Simulation summary

Task: estimate the r²SCAN result for triclinic In(SeO3)(OH) (P-1).
Answer: highest phonon frequency 3680 cm-1, highest longitudinal phonon frequency at gamma 3679 cm-1, mean phonon frequency 537 cm-1, Debye temperature of the mean phonon frequency 1031 K, widest phonon gap 2578 cm-1 and zero point energy 99.9 meV/atom

Task: estimate the r2SCAN and r2SCAN+rVV10 result for β-silver cadmium iodide (I-42m).
Answer: static permittivity 6.4